Computed values

Ni8GeSi7 [Pm, No. 6] / PBE / shortest Si–neighbor distance in the first coordination shell: 2.285 Å / d_max from Si to its first coordination shell: 2.728 Å